1. MgCaS2 in R-3m: PBEsol on HSE06 bands + SOC directionally averaged electron mobility at 300 K 76.59 cm2/V·s, electron mobility perpendicular to the c axis at 300 K 77.18 cm2/V·s, μe along c at 300 K 75.39 cm2/V·s, μh (300 K, directional average) 35.61 cm2/V·s, hole mobility perpendicular to the c axis at 300 K 22.71 cm2/V·s, hole mobility along the c axis at 300 K 61.40 cm2/V·s
2. orthorhombic AgMgCsS2 in Cmme, #67, -3% biaxial strain in the (010) plane: HSE06 hybrid DFT lattice parameter a 6.100 Å, b-axis length 14.64 Å, unit cell dimension c 6.075 Å, theoretical density 4.031 g/cc, average nearest-neighbor distance 2.622 Å, shortest S–neighbor distance in the first coordination shell 2.369 Å
3. cubic ZnIr7 in Fm-3m, #225: r2SCAN meta-GGA ΔHf 0.0 eV per atom
4. tetragonal MgNaBN2 in I-4m2, #119, -0.75% uniaxial strain along [001]: DFT (PBEsol) lowest optical-branch frequency at the BZ center (negative for an imaginary mode) 167.0 cm^-1, ⟨ε∞⟩ 3.103, orientationally averaged refractive index in the long-wavelength limit 1.762, signed birefringence (nε − nω) 0.229
5. GaAlB2Sb4 in Cm: PET-MAD-S 1.6 (machine-learned potential) V/N 23 A^3/atom
6. GaAlN2 in P4/nmm, +0.8% biaxial strain in the (001) plane: DFT-LDA V/N 9 A^3/atom
7. cubic ordered BaZr0.5Ti0.5O3 in Fm-3m, #225: BLYP ΔHf -3.3 eV per atom
8. wurtzite-derived Zn2PN3, -2% biaxial strain in the (010) plane: B1WC calculated lowest direct band-gap energy E_dir 4.917 eV
9. tetragonal HfZnCu2Se4 in I-42m, #121: DFT (PBEsol) ΔHf -0.6 eV per atom
10. tetragonal SnHf2 in I4/mmm, #139: HSE06 hybrid DFT C13 77.90 GPa, C33 195.3 GPa, C44 95.09 GPa, ν_VRH 0.283
11. Ba2NiCd in R3m: r²SCAN+rVV10 electronic DOS in a window of about ±0.2 eV centered on the Fermi energy 0.830 states/eV per atom, average Fermi velocity 3.016 10⁵ m/s
12. HgZnSn2P4 in I-4: r2SCAN meta-GGA theoretical density 5.432 g/cc, average nearest-neighbor distance 2.445 Å, lattice parameter a 5.775 Å, unit cell dimension c 11.50 Å, mean distance between the phosphorus site and the 4 closest atoms 2.499 Å
13. full-Heusler SnFe2Ti: HISS calculated lowest direct band-gap energy E_dir 2.283 eV
14. NaBiSn2O6 in R3: HSE06 hybrid DFT V/N 13 A^3/atom
15. PdNb2S4Se2 in C2/m, +0.5% uniaxial strain along [010]: HSE06+D3(BJ) calculated E_gap 0.0 eV
16. orthorhombic PbSnGa2Sr3 in Imm2, #44, on the lattice of Sr3Ga2SnGe: DFT (PBEsol) lowest optical-branch frequency at the BZ center (negative for an imaginary mode) 42.15 cm^-1
17. monoclinic CdAg2SiSSe3 in Cm, #8, +1% biaxial strain in the (001) plane: r2SCAN meta-GGA V/N 25 A^3/atom
18. orthorhombic lithium metatitanate (Li2TiO3) in Cmmm, #65: optB86b-vdW ΔHf -2.8 eV per atom; vs measured: Li2TiO3 (C2/c): formation enthalpy -1670.7 kJ/mol (298.15 K)
19. KCaI3 in Cmcm: r2SCAN meta-GGA ΔHf -1.9 eV per atom
20. trigonal ordered Ge0.75Si0.25 in P3m1, #156: SCAN calculated E_gap 0.2 eV
21. trigonal Pd2LaCaAs2 in P-3m1, #164: HSE06 hybrid DFT K0 84 GPa
22. hexagonal-diamond germanium in P6_3/mmc, #194, started as lonsdaleite: GFN1-xTB (tight binding) energy difference ΔE relative to the diamond-type (A4) structure 8.27 meV per atom
23. trigonal ordered WSe1.5Te0.5 in P3m1, #156, -3% biaxial strain in the (0001) plane: r²SCAN+rVV10 lattice parameter a 3.255 Å, unit cell dimension c 13.61 Å, theoretical density 9.733 g/cc, average nearest-neighbor distance 2.548 Å, shortest Te–neighbor distance in the first coordination shell 2.693 Å, longest Te–neighbour distance in the first coordination sphere 2.693 Å
24. MgZn3O4 in Cmmm, -1.2% uniaxial strain along [100]: PET-MAD-S 1.6 (machine-learned potential) V/N 10 A^3/atom
25. orthorhombic ordered TaW0.5Mo0.5P2 in Pmm2, #25: MACE-MPA-0 (machine-learned potential) lowest optical-branch frequency at the BZ center (negative for an imaginary mode) 74.78 cm^-1
26. orthorhombic ZnNiSc2 in Amm2, #38: DFT (PBEsol) electronic DOS in a window of about ±0.2 eV centered on the Fermi energy 0.869 states/eV per atom, average Fermi velocity 2.491 10⁵ m/s
27. BiGaO3 in Cm, +2% biaxial strain in the (001) plane: HSE06 hybrid DFT longest Ga–neighbour distance in the first coordination sphere 2.028 Å, out-of-plane strain ε⊥ for the (001) orientation -1.675 %
28. orthorhombic ordered GaP0.6As0.4 in Imm2, #44: r2SCAN meta-GGA theoretical density 4.636 g/cc, average nearest-neighbor distance 2.378 Å, lattice parameter a 3.915 Å, b-axis length 19.56 Å, unit cell dimension c 5.532 Å, mean distance between the gallium site and the 4 closest atoms 2.397 Å
29. tetragonal InZrY in I4mm, #107: r2SCAN meta-GGA theoretical density 6.377 g/cc, average nearest-neighbor distance 3.177 Å, lattice parameter a 3.455 Å, unit cell dimension c 12.87 Å, mean distance between the yttrium site and the 12 closest atoms 3.365 Å
30. CdI2-type nickel dioxide, +2.4% shear strain between [1-100] and [0001]: r²SCAN+D3(BJ) energy difference ΔE with respect to the unstrained lattice 0.166 meV per atom, shear stress τ 0.216 GPa
31. orthorhombic ordered Sn0.2Si0.8C in Imm2, #44: DFT-LDA electron band mass 0.30 m_0
32. hexagonal GaAgSc in P-6m2, #187, -0.75% uniaxial strain along [1-100]: HISS V/N 19 A^3/atom